Calculated properties

Task: estimate the optB88-vdW//rev-vdW-DF2 result for the reaction Co(tmeda)Cl2* → Co(tmeda)Cl* + Cl* on Co/Si-terminated CoSi(100) precovered with 3.8 I per nm² (1.56 nm² cell, tmeda: tetramethylethylenediamine) (remark: the same calculation in rev-vdW-DF2 missed its lab check on clean surfaces' barriers; the search may have missed a lower arrangement of the layer; the clean surface was searched harder than the layer; it binds differently on the clean surface).
Answer: ΔΔE_TS (covered − clean, each vs. gas phase) 1.24 eV

Task: estimate the harmonic transition-state theory on r2SCAN+rVV10//rev-vdW-DF2 result for the reaction Al(N(CH3)2)(Cp)* → Al(Cp)* + N(CH3)2* on Al/Ir-terminated IrAl(110) (remark: the same calculation in rev-vdW-DF2 missed its lab check on barriers; an adsorbate's ring lies on the surface, and has nearly left its metal; the barrier may be far too high, as the path may not begin at the reactant's lowest pose).
Answer: decadic logarithm of the forward rate coefficient in s⁻¹ at 200 °C -1.8, decadic logarithm of the forward rate coefficient in s⁻¹ at 300 °C 0.9 and decadic logarithm of the forward rate coefficient in s⁻¹ at 400 °C 2.8

Task: estimate the r2SCAN+rVV10 result for beryllium and germanium co-doped AlN, hexagonal BN-like polymorph with planarity enforced, 12.5% and 12.5% of cation sites respectively (fully relaxed Al36Be6Ge6N48 supercell, one special quasi-random structure).
Answer: N effective coordination number 4.3 and mean interatomic distance from N to its bonded neighbors 1.911 Å

Task: estimate the rev-vdW-DF2 result for the CN-covered Al/Cu-terminated θ-CuAl2(101) surface (slab cell with a surface area of 1.41 nm²).
Answer: Φ at 0.7 adsorbates per nm² 4.74 eV and mean net charge per adsorbate from Bader analysis, coverage 0.7 per nm² -0.89 e

Q: What does ωB97X-D3(BJ) give for gaseous TeMe(NEt2) (name: (diethylamido)(methyl)tellurium)?
A: The ZPE correction is 4.798 eV.

Task: estimate the rev-vdW-DF2//r2SCAN+rVV10 result for the etch step *ZrF3 + HF(g) → *ZrF3-F + H (on 1 F) (HF splitting its H-F bond; once the site has reacted with 3 HF) on clean monoclinic ZrO2(001) surface (A_cell = 1.07 nm²) (remark: not checked against measurements; the surface is metastable, as it has a lower form).
Answer: energy of adsorption before reaction (negative = favourable) -0.61 eV and energy of the same dissociation from the separated reactants to its lowest product found, which may be bonded otherwise than in the equation -0.06 eV

Task: estimate the harmonic transition-state theory on optB88-vdW//rev-vdW-DF2 result for the reaction Zr(CH3)2* → Zr(CH2)(CH3)* + H* on Al-terminated D023-ZrAl3(110) (remark: the same calculation in rev-vdW-DF2 missed its lab check on barriers; the barrier may be too low, as DFT didn't follow the whole path).
Answer: decadic logarithm of the forward rate coefficient in s⁻¹ at 200 °C 4.1, decadic logarithm of the forward rate coefficient in s⁻¹ at 300 °C 5.6, decadic logarithm of the forward rate coefficient in s⁻¹ at 400 °C 6.7 and log10(k_rev/s⁻¹) at 300 °C, per site at unit coverages 6.1

Task: estimate the HSE06 on r2SCAN geometries result for a Zn atom (bonded to 4 O at 1.95 to 2.01 Å) in amorphous indium-zinc oxide (1:3 In:Zn) (defect-free quenched configuration #7) (remark: such values missed their lab check; a learned potential made the glass; the sign means little, as η is near 1).
Answer: electric quadrupole interaction constant C_Q(⁶⁷Zn) -12.5 MHz

Task: estimate the LAK on r2SCAN geometries result for an O atom (bonded to 3 In; 3.73 Å from the defect) at interstitial H (charge -1; as a hydroxyl; nearest metals In at 2.5 Å, In at 2.6 Å, In at 2.6 Å, In at 2.8 Å and In at 2.9 Å) in amorphous indium-zinc oxide (5:1 In:Zn) (remark: such values missed their lab check; a learned potential made the glass; it may ionize in a larger cell; metals trap two of the electrons, and in HSE06 such forms are almost never as stable as charge +1).
Answer: ¹⁷O quadrupolar coupling constant C_Q 3.83 MHz

Q: What does ωB97X-D3(BJ) give for the reactant complex of the gas-phase insertion Pt(CH3)2(cod) + SiHCl → Pt(SiHClCH3)(CH3)(cod) (singlet; cod: 1,5-cyclooctadiene)?
A: The relative entropy at 298 K and 1 bar (vs. separated reactants) is -174.1 J/(mol K) and the sum of Hirshfeld charges on the atoms of the first reactant is 0.24 e.

Task: estimate the DFT-r2SCAN result for La on Hf's site next to interstitial H in HfZrO4 in Pc (polar orthorhombic phase, Hf and Zr in alternate (001) planes, charge -2).
Answer: Bader charge on a single O atom at 2.0 Å from the defect centre -1.33 e, Bader charge on a single O atom at 2.1 Å from the defect centre -1.31 e, average net Bader charge of 2 oxygen atoms at a distance of 2.4 Å from the defect centre -1.33 e, Bader charge on a single Zr atom at 2.6 Å from the defect centre 2.59 e, Bader charge on a single Hf atom at 2.7 Å from the defect centre 2.61 e and Bader charge on a single O atom at 2.9 Å from the defect centre -1.33 e

Task: estimate the ωB97M-V with measured sublimation enthalpies result for the gas–solid reaction Rh(CH2CHCH2)3(g) + 17/2 O3(g) → Rh(s) + 9 CO2(g) + 15/2 H2O(g), written per Rh(CH2CHCH2)3 molecule (remark: this method missed its lab check).
Answer: ΔH(298 K) of reaction -73.39 eV